When ordered Si0.5Ge0.5(001) surface (space group Fmmm, No. 69) (hydrogen-terminated film, 14.6 Å thick) is calculated with PBEsol, the electron affinity is 3.86 eV.
We ran r2SCAN+D3(BJ) on NaC(010) surface (space group Immm, No. 71) (8.1 Å thick layer) and found that its electron affinity is 1.88 eV.
We ran PBEsol on the (001) surface of BaCu2S2 (space group Pnma) (15.3 Å film) and found that its electron affinity is 2.01 eV.
When the (11-20) surface of GaAl3P3As (space group P3m1) (7.8 Å film) is calculated with HSE06, the electron affinity is 3.63 eV.
We ran PBEsol on NaP(001) surface (space group P2_12_12_1, No. 19) (15.1 Å thick layer) and found that its electron affinity is 1.52 eV.
When GaBiO3(001) surface (space group P2_1/c, No. 14) (7.5 Å thick layer) is calculated with mBEEF, the electron affinity is 2.59 eV.
When KNO2(010) surface (space group P2_1/c, No. 14) (14.3 Å thick layer) is calculated with r2SCAN, the electron affinity is 2.62 eV.
When the (010) surface of Mg2CdS3 (space group Fdd2) (6.0 Å film) is calculated with HLE17, the electron affinity is 3.92 eV.